{"compound": "potassium hexabromoselenate", "space_group": "Fm-3m", "system": "+1% uniaxial deformation along [110], cell otherwise fixed", "method": "PBE0", "calculated smallest direct gap [eV]": 3.436}
{"compound": "W2Se3Te", "system": "two-dimensional crystal", "method": "Stillinger-Weber (force field)", "mean in-plane Young's modulus of the sheet [N/m]": 113.3}
{"compound": "Ba3TiO5", "space_group": "I4/mcm", "method": "HSE", "calculated band gap [eV]": 4.12}
{"compound": "CaPbTe2", "space_group": "P4/mmm", "system": "ε_biax = +2.4% in the (001) plane, all other strains zero", "method": "GGA-PBE", "mean distance to the nearest neighbour [Å]": 3.244, "shortest distance from Pb to its first shell of neighbours [Å]": 3.244, "longest distance from Pb to its first shell of neighbours [Å]": 3.326}
{"compound": "Ge2BiSb3Te8", "space_group": "R3m", "system": "(0001)-plane biaxial strain: -0.5%", "method": "PET-MAD-S 1.6 (machine-learned potential)", "energy relative to the unstrained cell [meV/atom]": 0.210, "mean in-plane stress, positive in tension [GPa]": -0.218}
{"compound": "LaZrCoAu", "space_group": "Amm2", "method": "AM05", "remark": "doubtful: it includes the strain energy of another functional's geometry", "formation energy [eV/atom]": -0.28}
{"compound": "CsCuCl3", "space_group": "Pm-3m", "method": "SCAN", "density of states within about 0.2 eV of the Fermi level [states/eV per atom]": 0.333, "shear modulus (Hill average) [GPa]": 23.85, "Young's modulus (Hill average) [GPa]": 60.36, "elastic constant C11 [GPa]": 67.23, "elastic constant C12 [GPa]": 30.63, "elastic constant C44 [GPa]": 28.49}
{"compound": "Mg3HgSTe3", "space_group": "Pmm2", "system": "-0.5% uniaxial strain along [100]", "method": "vdW-DF2", "hole mass (harmonic mean over directions) [m_e]": 0.339}
{"compound": "LaLuAl2O6", "space_group": "R32", "method": "LAK", "volume [Å³/atom]": 10.7}
{"compound": "germanium nitride", "space_group": "I-43d", "method": "GGA-PBE", "density [g/cm³]": 5.592, "mean distance to the nearest neighbour [Å]": 1.865, "lattice constant a [Å]": 6.878, "shortest distance from Ge to another atom [Å]": 1.865, "observed": "Ge3N4 (phase not stated): density = 5.25 g/cm³ (300 K)"}
{"compound": "α-cristobalite-like CO2", "space_group": "P41212", "method": "LDA", "calculated band gap [eV]": 6.54}
{"compound": "SnMgO2", "space_group": "P4mm", "method": "rev-vdW-DF2", "volume [Å³/atom]": 18.0}
{"compound": "CdHgS2", "space_group": "Cm", "method": "r²SCAN", "hole mass (harmonic mean over directions) [m_e]": 0.226}
{"compound": "TiSnSe4", "space_group": "P2/m", "method": "optB88-vdW", "bulk modulus [GPa]": 33}
{"compound": "zinc-blende SnGe", "method": "GFN1-xTB (tight binding)", "energy relative to the P2/c structure [meV/atom]": 118.8}
{"compound": "LiAgCl2", "space_group": "R-3m", "method": "LDA", "calculated smallest direct gap [eV]": 3.108}